First-principles data

When RbAu3Tl4 (space group P4/mmm) is calculated with DFT (r2SCAN), the V_zz at the Rb nucleus is 3.05 ×10²¹ V/m², the EFG asymmetry parameter η at the Rb site is 0.00, the modulus of the rubidium nuclear quadrupole coupling e²Qq/h is 9.84 MHz, the highest Rb NQR frequency is 4.92 MHz, the V_zz at the Tl nucleus is -5.02 ×10²¹ V/m² and the EFG asymmetry parameter η at the Tl site is 0.83.

When Y(SH)2I (space group P21/m) is calculated with r2SCAN+rVV10, the minimum hydrogen–sulfur bond distance d_min is 1.35 Å, the minimum yttrium–sulfur bond distance d_min is 2.81 Å and the minimum hydrogen–iodine bond distance d_min is 2.92 Å.

We ran DFT (r2SCAN) on LaRu2CP (space group Cmcm) and found that its abs. cross section per particle volume (small sphere in water, 400–700 nm) is 13 μm²/μm³ and its abs. cross section per particle volume (small sphere in water, 700–1350 nm) is 5.5 μm²/μm³.

We ran DFT (r2SCAN) on Cr2Rh3Pt3 (space group Pmmm) and found that its plasma energy is 5.23 eV, its square root of the mean-square Fermi velocity is 3.87 ×10⁵ m/s, its electrical resistivity times electron MFP is 7.59 ×10⁻¹⁶ Ω m², its lowest plasma frequency ω_p is 4.65 eV, its plasma frequency along the direction where it is highest is 5.54 eV and its figure of merit ρλ along the optimal transport axis is 6.88 ×10⁻¹⁶ Ω m².